First-principles data

HSEsol predicts that Al1 Co1 Hf1 Ru1 (F-43m, cubic) (remark: doubtful) has a theoretical smallest direct gap of 0.551 eV.
DFT-HSE06 gives Ag1 Cl1 Cs2 (P4/mmm, tetragonal) a theoretical smallest direct gap of 1.783 eV.
PBEsol+SOC gives C2 N1 V1 Zr2 (I4/mmm, tetragonal) a magnetic moment of 0.1 μB/atom.
PET-OMAD-S (machine-learned potential) gives Ga4 Hf1 Sb4 Sc1 Zr2 (Imm2, orthorhombic) a transverse speed of sound in a polycrystal of 1.972 km/s and an elastic Debye temperature of 238.8 K.